Calculated properties

compound & system & functional & remark & adsorption energy E$_{ads}$ (negative = exothermic) [eV] \\
\hline
NH$_2$-adsorbed α-quartz SiO$_2$ (0001) surface, 9.7 geminal silanol groups/nm² & adsorbed without dissociation, 0.70/nm² & RPBE-D3//r2SCAN+rVV10 & the same calculation in r2SCAN+rVV10 missed its lab check & -0.35 \\
AlMe2Cl adsorbed on amorphous HfO2 with 6.7 F per nm² & adsorbed without dissociation, 0.84/nm² & r2SCAN+rVV10 & not checked against measurements; one small patch, and a learned potential made the glass; counts from the monomer, though the vapour can be largely dimers; the surface is metastable, as it has a lower form & -2.03 \\
Al(CH3)2Cl on mono-Cl-terminated Si(100)-2×1 (one Cl per dimer atom) & adsorbed without dissociation, 0.85/nm² & RPA@PBEsol//r2SCAN+rVV10 & not checked against measurements; counts from the monomer, though the vapour can be largely dimers; at best metastable, as a reacted form is lower in r2SCAN+rVV10 & -0.30 \\